Simulation summary

When the reaction TiCpN* → TiN* + (Cp)* on N/Ti-terminated TiN(100) is calculated with RPBE//rev-vdW-DF2 (remark: this method puts whole depositions too far uphill), the ΔE of reaction with adsorbates at infinite separation is 1.84 eV.
We ran HSE on a V_O–S complex near the a-Al2O3/bixbyite In2O3(001) interface (0.1 Å into the amorphous Al2O3 from interface 1) (remark: one site in one model; a nearby site is lower; a lower state of another sort isn't counted; a lower structure may be missing; not checked against measurements) and found that its binding energy of S relative to a free S atom (positive if bound), charge state +2 before and after binding is 1.13 eV, its binding energy relative to an isolated S atom (positive when bound) with the Fermi level at the valence band maximum of bixbyite In2O3 is 1.13 eV, its binding energy with respect to free atomic sulfur for a mid-gap Fermi level in bixbyite-type In2O3 (positive means favourable) is 1.13 eV and its binding energy with respect to free atomic sulfur for a Fermi level at the conduction-band edge of bixbyite-type In2O3 (positive means favourable) is 2.59 eV.
When Mn_Hf in monoclinic HZO in No. 7 (an ordered alloy, in its lowest form at each charge) is calculated with HSE (remark: not checked against measurements), the (−1/−2) level relative to the valence band maximum is 2.74 eV, the pressure dependence of the (-1/-2) level above EV, d(ET − EV)/dP is 40 meV/GPa and the pressure coefficient of the (-1/-2) transition level relative to the conduction band, as depth below the CBM is -29 meV/GPa.
We ran r²SCAN+rVV10 + spin-orbit coupling on titanium adatom on a single layer of GaS in vacuum, with no substrate (remark: the same atoms are lower as another defect; such values missed their lab check) and found that its acceptor ionization energy (0/−1) is 2.73 eV, its (0/−1) level's depth below the conduction band minimum is 0.07 eV and its Fermi-level position of the 0/-1 charge-state transition, with the vacuum level as zero is -3.76 eV.